Computed values

chalcopyrite copper gallium telluride, temperature: 300, carriers: holes, doping: 19 by r²SCAN -> ratio of the maximum p-type power factor along the best axis to the worst-axis power factor at the same carrier concentration (AMSET, 300 K) 1.1, ZT_max (p-type, T = 300 K, κ_ph assumed) 0.53, hole deformation potential 2.4 eV, ε_∞ (AMSET input) 11.5
ordered Ag2In0.125Al0.875BO4 in I-4, no. 82, temperature: 300, carriers: holes, doping: 19 by r²SCAN -> ratio of the maximum p-type power factor along the best axis to the worst-axis power factor at the same carrier concentration (AMSET, 300 K) 2.1, ZT_max (p-type, T = 300 K, κ_ph assumed) 0.03, hole deformation potential 3.4 eV, ε_∞ (AMSET input) 4.3, static dielectric constant ε_s (AMSET input) 10.7, effective polar optical phonon energy 41 meV
ordered Ge0.75Si0.25 in P-4m2, no. 115, temperature: 300, carriers: holes, doping: 19 by r²SCAN -> ratio of the maximum p-type power factor along the best axis to the worst-axis power factor at the same carrier concentration (AMSET, 300 K) 1.1, ZT_max (p-type, T = 300 K, κ_ph assumed) 0.85, hole deformation potential 3.1 eV, ε_∞ (AMSET input) 14.7, static dielectric constant ε_s (AMSET input) 14.7, longitudinal modulus M passed to AMSET 157 GPa